| compound | case | theory | remark | Hf 4f7/2 binding energy (referenced to the vacuum level of the adsorbate-free surface, calibrated to one measured line) [eV] |
|---|---|---|---|---|
| hydroxylated (-111) surface of monoclinic HfO2 with 2.3 terminal and 2.3 bridging OH groups per nm² | surface Hf atom (bonded to 6 O, and to O of the adsorbate; 1.8 Å below the adsorbate-free surface's top heavy atom) beside the adsorbed product of the step (O)2Hf(C5H5)(NMe2)* + H2O → (O)2Hf(C5H5)(OH)* + HNMe2 (earlier: HfCp(NMe2)3 binds at O-H and loses NMe2 as HNMe2, then the grafted group loses NMe2 as HNMe2 to another O-H), coverage = 0.76/nm2 | PBEsol ΔSCF on r²SCAN+rVV10 geometries | its lab check passed, but had no case like this; its calibration, in a metal, may not carry over; the product may have lower forms; less sure for a transition metal in a compound | 21.05 |